First-principles data

H-transfer step from adsorbed CH3C(CH)C(CH2)(CH3)O to the Ru(0001) surface, CH3C(CH)C(CH2)(CH3)O* → CH3C(C)C(CH2)(CH3)O* + H* / optB88-vdW//rev-vdW-DF2 (remark: not checked against measurements) / reaction energy E_rxn, non-interacting separate adsorbates -0.53 eV
the reaction Al(C2H5)2* → Al(C2H5)* + C2H5* on Al-terminated Al3Ti(110) / RPBE//rev-vdW-DF2 (remark: this method puts whole depositions too far uphill) / reaction energy E_rxn, non-interacting separate adsorbates -0.09 eV
polar orthorhombic (Pca21) Hf0.5Zr0.5O2 with Mg on 3.12% of the cation sites and W on 3.12% of the cation sites, stress-free, one quasi-random Hf15Zr15MgWO64 cell, single domain, axis 1 the long one and 3 along the polarization as counted from fluorite / DFT (PBEsol) (remark: not checked against measurements) / e33 -1.50 C/m2 / e31 -1.92 C/m2 / e32 -1.62 C/m2 / e15 -0.30 C/m2 / e24 0.70 C/m2
O substituting for one Si atom at a depth of 4.5 Å in Si-terminated CoSi2(111), O relaxes off the site / RPBE on rescaled rev-vdW-DF2 geometries (remark: the same calculation in rev-vdW-DF2 missed its lab check on pure metals; the thin clean slab is slightly more stable with its upper planes slid; in this small cell a structure with slid planes lies lower; reference state: in this small cell a structure with slid planes lies lower) / impurity segregation energy, E(this site) − E(same site type 6.1 Å deep) -0.02 eV
Yb-substituted Pbca Hf0.5Zr0.5O2 (antipolar orthorhombic), Yb/(all cations) = 12.5%, compensating O vacancy site fraction = 3.12%, stress-free, one quasi-random Hf14Zr14Yb4O62 cell / HSE06 on r2SCAN+rVV10 geometries (remark: not checked against measurements; 4f levels left out) / calculated band-gap energy (counting any defect levels) 5.33 eV
HfCp(NMe2)3 adsorbed on Si(100)-(2×1), with one H on each dimer atom, coverage 0.85 per nm², intact / rev-vdW-DF2//r2SCAN+rVV10 (remark: not checked against measurements) / electronic adsorption energy ΔE_ads, exothermic negative -0.62 eV
the gas-phase dissociative electron attachment e⁻ + AlH2Cl → AlH2⁻ + Cl / PBE0-D3(BJ)//ωB97X-D3(BJ) (remark: not checked against measurements) / thermodynamic energy threshold E_thr at 0 K 4.01 eV
reaction TiCpCl3* → TiCl3* + (Cp)* on Si-terminated C54-TiSi2(111) precovered with 8.8 Cl per nm², 1.36 nm² cell / RPBE//rev-vdW-DF2 (remark: the surface itself rearranges; the layer rearranges into a lower form than its reference; counts from the reactant's rearranged layer; the top may be too high, as its layer is in a higher form than the reactant's; the search may have missed a lower arrangement of the layer; may include a further rebuilding of the surface; a lower path may have been missed; only an estimate, as no saddle converged; the reactant is unbound in this method, so this means little) / activation energy (E_a) relative to the adsorbed reactant state 4.58 eV
gas-phase dissociative electron attachment e⁻ + SiH3(OEt) → SiH3 + OEt⁻ / B2GP-PLYP-D3(BJ)//ωB97X-D3(BJ) (remark: not checked against measurements) / thermodynamic energy threshold E_thr at 0 K 3.09 eV
oxidation of the Ge-H bond in the SiGe cluster model Ge(SiH3)2F-H by aqueous peracetic acid, 3 further explicit waters, etchant at 1 mol/L, multistep oxidation / ωB97M-V/C-PCM//B3LYP-D4 (remark: this method missed its lab check; probably too high, as this functional overestimates saddles with a long O-O bond) / Gibbs energy of the second transition state relative to the separated reactants (Ge-O forms, H-O forms, Ge-H breaks and O-O breaks, 25 °C) 130.8 kJ/mol
β-phase Ga2O3 (010) facet with a hydroxyl layer of 5.8 terminally bound and 5.8 bridge-bonded OH per nm², surface Ga atom (bonded to 5 O, and to N of the adsorbate; 1.7 Å below the adsorbate-free surface's top heavy atom) beside the adsorbed product of the step O-H* + Hf(NMe2)4 → O-Hf(NMe2)3* + HNMe2, coverage 0.73 per nm² / r2SCAN ΔSCF on r2SCAN+rVV10 geometries (remark: its lab check passed, but had no case like this; the product may have lower forms) / Ga 2p3/2 binding energy shift relative to the substrate peak -0.42 eV / ΔBE_initial(Ga 2p3/2) vs. substrate peak -0.29 eV / Ga 2p3/2 XPS shift due to final-state effects, measured from the substrate's own peak -0.13 eV
amorphous 5:1:3 indium-gallium-zinc oxide, O atom (neighbours In at 2.05 Å (which has 5 O), In at 2.10 Å (6 O), In at 2.12 Å (6 O)), defect-free, quenched sample 3, 1 eV broadening, energy scale calibrated to ZnO's measured peak / r2SCAN with half a core hole (remark: not checked against measurements; a learned potential made the glass) / peak absorption cross section at the oxygen K edge (1st peak out of 3) 0.96 Mb / O K-edge XAS intensity at the top of peak 2 of 3 (as a cross section) 0.89 Mb / σ_abs at the 3rd of 3 O K-edge peaks 0.80 Mb
zirconium(IV) oxide (ZrO2) in Pca21, interstitial argon atom (Ar_i) / HSE06 hybrid DFT (remark: the guest may have taken a host atom's site) / shortest Ar–Zr separation, defect charge +2 2.47 Å
gas-phase ion-pair formation e⁻ + LaCl3(OMe2) → LaCl2(OMe2)⁺ + Cl⁻ + e⁻ / r2SCAN-D4//ωB97X-D3(BJ) (remark: not checked against measurements) / thermodynamic energy threshold E_thr at 0 K 7.00 eV
H-transfer step from adsorbed NH3 to the Ir(111) surface, NH3* → NH2* + H* / r2SCAN+rVV10//rev-vdW-DF2 (remark: the same calculation in rev-vdW-DF2 missed its lab check) / activation energy (E_a) relative to the adsorbed reactant state 1.41 eV / energy of the activated complex relative to the reactant in the gas phase -0.07 eV
Si0.5Ge0.5(100)-(2×1), with one Cl on each dimer atom, etch step (*Ge)(*Si)SiCl2 + HCl(g) → (*Ge)SiCl3 + *SiH (HCl breaking the Si-Si back bond; once the site has reacted with 1 Cl2), 1.22 nm² cell / HSE06-D3(BJ)//r2SCAN+rVV10 with a ωB97M-V cluster correction (remark: not checked against measurements; includes the strain of a crowded layer; one random arrangement of the alloy) / ΔE_ads before reaction (negative if bound) -0.17 eV / ΔE_rxn (separated reactants → product) -1.20 eV